Calculated properties

formula; symmetry; system; theory; remark; typical nearest-neighbour F–F separation [Å]; typical separation of F from its nearest N neighbour [Å]; typical separation of F from its nearest Hf neighbour [Å]; typical nearest-neighbour N–N separation [Å]; typical separation of N from its nearest Hf neighbour [Å]; typical nearest-neighbour Hf–Hf separation [Å]
cubic HfN; Fm-3m; F randomly substituted for N, 12.0 defects per 100 lattice sites, i.e. 24% of the N sublattice; PBEsol; "the lattice partly rebuilt itself on relaxing; a cell changed shape, which a film might not allow"; 2.25; 2.56; 2.10; 3.12; 2.16; 3.02